Calculated properties

With r²SCAN ΔSCF, we obtain for a metal with a share of the trapped electrons at interstitial H (charge -1; with two electrons trapped on metals) in amorphous InGaZnO4 with a low mass density of 5.53 g cm⁻³ (remark: not checked against measurements; a learned potential made the glass; most sites may ionize in a larger cell; some sites include a lasting rearrangement of the glass; most sites are probably less stable than at charge +1) a 1σ scatter in ΔEB(Zn 2p) over 8 sites where the atom is Zn of 0.19 eV.